First-principles data

## MgZnSi2P4 [I-4, No. 82]
Boltzmann equation in r2SCAN results
r2SCAN BTE coherent share of κ_lat at 300 K: 0.57 %
r2SCAN anisotropy ratio (max/min) of the lattice thermal conductivity κL at 300 K: 1.01
minimum over directions of the r2SCAN lattice thermal conductivity (LTC) at 300 K: 19.32 W m⁻¹ K⁻¹
r2SCAN average phonon linewidth-to-frequency ratio at 300 K: 0.7 %
lattice thermal conductivity (κxx + κyy + κzz)/3 at 300 K (r2SCAN, BTE): 19.39 W m⁻¹ K⁻¹

## magnesium cadmium zinc oxide (MgCdZn2O4) [I-42m, No. 121]
Boltzmann equation in r2SCAN results
r2SCAN BTE coherent share of κ_lat at 300 K: 1.10 %
highest-to-lowest directional ratio of lattice thermal conductivity κl at 300 K obtained by solving the BTE with r2SCAN force constants: 1.30
lattice thermal conductivity along the least conductive direction at 300 K (BTE, r2SCAN): 11.83 W m⁻¹ K⁻¹
average frequency-normalised phonon linewidth at 300 K (Boltzmann transport, r2SCAN): 1.13 %
lattice thermal conductivity (κxx + κyy + κzz)/3 at 300 K (r2SCAN, BTE): 14.21 W m⁻¹ K⁻¹

## shcherbinaite (V2O5)
Boltzmann equation in r2SCAN+rVV10 results
r2SCAN BTE coherent share of κ_lat at 300 K: 5.62 %
highest-to-lowest directional ratio of lattice thermal conductivity κl at 300 K obtained by solving the BTE with r2SCAN force constants: 2.95
lattice thermal conductivity along the least conductive direction at 300 K (dispersion-corrected r2SCAN): 3.68 W m⁻¹ K⁻¹
average frequency-normalised phonon linewidth at 300 K (Boltzmann transport, r2SCAN): 2.40 %
lattice thermal conductivity (κxx + κyy + κzz)/3 at 300 K (r2SCAN, BTE): 6.88 W m⁻¹ K⁻¹
lab value: thermal conductivity = 4.4 W/(m K) (298 K)

## Ba3Co(CN)3 [P63/m, No. 176]
Boltzmann equation in r2SCAN results
r2SCAN BTE coherent share of κ_lat at 300 K: 5.77 %
highest-to-lowest directional ratio of lattice thermal conductivity κl at 300 K obtained by solving the BTE with r2SCAN force constants: 2.01
lattice thermal conductivity along the least conductive direction at 300 K (BTE, r2SCAN): 2.08 W m⁻¹ K⁻¹
average frequency-normalised phonon linewidth at 300 K (Boltzmann transport, r2SCAN): 3.01 %
isotropic average of the lattice thermal conductivity at 300 K at the r2SCAN level: 2.78 W m⁻¹ K⁻¹

## calcium nickel oxide (Ca4NiO6) [R-3c, No. 167]
Boltzmann equation in r2SCAN results
r2SCAN BTE coherent share of κ_lat at 300 K: 10.78 %
r2SCAN anisotropy ratio (max/min) of the lattice thermal conductivity κL at 300 K: 1.29
minimum over directions of the r2SCAN lattice thermal conductivity (LTC) at 300 K: 4.80 W m⁻¹ K⁻¹
r2SCAN average phonon linewidth-to-frequency ratio at 300 K: 1.6 %
lattice thermal conductivity (κxx + κyy + κzz)/3 at 300 K (r2SCAN, BTE): 5.26 W m⁻¹ K⁻¹

## stannite-type CuZn2GaS4
Boltzmann equation in r2SCAN results
r2SCAN BTE coherent share of κ_lat at 300 K: 1.00 %
highest-to-lowest directional ratio of lattice thermal conductivity κl at 300 K obtained by solving the BTE with r2SCAN force constants: 1.07
lattice thermal conductivity along the least conductive direction at 300 K (BTE, r2SCAN): 15.75 W m⁻¹ K⁻¹
average frequency-normalised phonon linewidth at 300 K (Boltzmann transport, r2SCAN): 2.30 %
isotropic average of the lattice thermal conductivity at 300 K at the r2SCAN level: 16.1 W m⁻¹ K⁻¹

## CdZn3S4 [P-43m]
Boltzmann equation in r2SCAN results
r2SCAN BTE coherent share of κ_lat at 300 K: 1.22 %
highest-to-lowest directional ratio of lattice thermal conductivity κl at 300 K obtained by solving the BTE with r2SCAN force constants: 1.00
lattice thermal conductivity along the least conductive direction at 300 K (BTE, r2SCAN): 14.98 W m⁻¹ K⁻¹
average frequency-normalised phonon linewidth at 300 K (Boltzmann transport, r2SCAN): 1.48 %
isotropic average of the lattice thermal conductivity at 300 K at the r2SCAN level: 15.0 W m⁻¹ K⁻¹

## strontium zinc oxide (SrZn2O3) [Immm, No. 71]
Boltzmann equation in r2SCAN results
r2SCAN BTE coherent share of κ_lat at 300 K: 9.79 %
highest-to-lowest directional ratio of lattice thermal conductivity κl at 300 K obtained by solving the BTE with r2SCAN force constants: 1.21
minimum over directions of the r2SCAN lattice thermal conductivity (LTC) at 300 K: 4.09 W m⁻¹ K⁻¹
average frequency-normalised phonon linewidth at 300 K (Boltzmann transport, r2SCAN): 5.04 %
lattice thermal conductivity (κxx + κyy + κzz)/3 at 300 K (r2SCAN, BTE): 4.52 W m⁻¹ K⁻¹

## ZnSbO2Cl [P21/m, No. 11]
Boltzmann equation in r2SCAN+rVV10 results
r2SCAN BTE coherent share of κ_lat at 300 K: 11.76 %
highest-to-lowest directional ratio of lattice thermal conductivity κl at 300 K obtained by solving the BTE with r2SCAN force constants: 4.06
lattice thermal conductivity along the least conductive direction at 300 K (BTE, r2SCAN): 1.11 W m⁻¹ K⁻¹
average frequency-normalised phonon linewidth at 300 K (Boltzmann transport, r2SCAN): 5.94 %
lattice thermal conductivity (κxx + κyy + κzz)/3 at 300 K (r2SCAN, BTE): 3.31 W m⁻¹ K⁻¹

## magnesium zinc oxide (MgZnO2) [P3m1, No. 156]
Boltzmann equation in r2SCAN results
r2SCAN BTE coherent share of κ_lat at 300 K: 0.00 %
r2SCAN anisotropy ratio (max/min) of the lattice thermal conductivity κL at 300 K: 1.42
minimum over directions of the r2SCAN lattice thermal conductivity (LTC) at 300 K: 36.08 W m⁻¹ K⁻¹
r2SCAN average phonon linewidth-to-frequency ratio at 300 K: 0.9 %
lattice thermal conductivity (κxx + κyy + κzz)/3 at 300 K (r2SCAN, BTE): 46.24 W m⁻¹ K⁻¹

## orthorhombic LaFeO3 [Pnma]
Boltzmann equation in r2SCAN results
r2SCAN BTE coherent share of κ_lat at 300 K: 13.66 %
average frequency-normalised phonon linewidth at 300 K (Boltzmann transport, r2SCAN): 3.52 %

## MgSiTeO6 [P-31c, No. 163]
Boltzmann equation in r2SCAN results
r2SCAN BTE coherent share of κ_lat at 300 K: 1.58 %
highest-to-lowest directional ratio of lattice thermal conductivity κl at 300 K obtained by solving the BTE with r2SCAN force constants: 2.60
lattice thermal conductivity along the least conductive direction at 300 K (BTE, r2SCAN): 7.72 W m⁻¹ K⁻¹
average frequency-normalised phonon linewidth at 300 K (Boltzmann transport, r2SCAN): 0.95 %
isotropic average of the lattice thermal conductivity at 300 K at the r2SCAN level: 15.9 W m⁻¹ K⁻¹

## Y3GaO6 [Cmc21]
Boltzmann equation in r2SCAN results
r2SCAN BTE coherent share of κ_lat at 300 K: 7.74 %
highest-to-lowest directional ratio of lattice thermal conductivity κl at 300 K obtained by solving the BTE with r2SCAN force constants: 1.66
lattice thermal conductivity along the least conductive direction at 300 K (BTE, r2SCAN): 4.37 W m⁻¹ K⁻¹
r2SCAN average phonon linewidth-to-frequency ratio at 300 K: 1.8 %
lattice thermal conductivity (κxx + κyy + κzz)/3 at 300 K (r2SCAN, BTE): 5.73 W m⁻¹ K⁻¹

## BiGaTeO6 [P312]
Boltzmann equation in r2SCAN results
r2SCAN BTE coherent share of κ_lat at 300 K: 4.45 %
highest-to-lowest directional ratio of lattice thermal conductivity κl at 300 K obtained by solving the BTE with r2SCAN force constants: 1.28
lattice thermal conductivity along the least conductive direction at 300 K (BTE, r2SCAN): 4.72 W m⁻¹ K⁻¹
average frequency-normalised phonon linewidth at 300 K (Boltzmann transport, r2SCAN): 1.64 %
isotropic average of the lattice thermal conductivity at 300 K at the r2SCAN level: 5.59 W m⁻¹ K⁻¹

## AgCu2AsTe4 [I-42m, No. 121]
Boltzmann equation in r2SCAN+rVV10 results
r2SCAN BTE coherent share of κ_lat at 300 K: 4.04 %
mean fractional phonon linewidth ⟨Γ/ω⟩ at T = 300 K from vdW-corrected r²SCAN: 2.4 %

## CuAu-I ordered InGaAs2 [P-4m2]
Boltzmann equation in r2SCAN results
r2SCAN BTE coherent share of κ_lat at 300 K: 0.24 %
r2SCAN anisotropy ratio (max/min) of the lattice thermal conductivity κL at 300 K: 1.15
minimum over directions of the r2SCAN lattice thermal conductivity (LTC) at 300 K: 19.32 W m⁻¹ K⁻¹
r2SCAN average phonon linewidth-to-frequency ratio at 300 K: 0.8 %
lattice thermal conductivity (κxx + κyy + κzz)/3 at 300 K (r2SCAN, BTE): 21.21 W m⁻¹ K⁻¹
lab value: In0.5Ga0.5As (alloy, F-43m): thermal conductivity = 0.05 W/(cm K) (polycrystal, lattice part, minimum of the alloy series)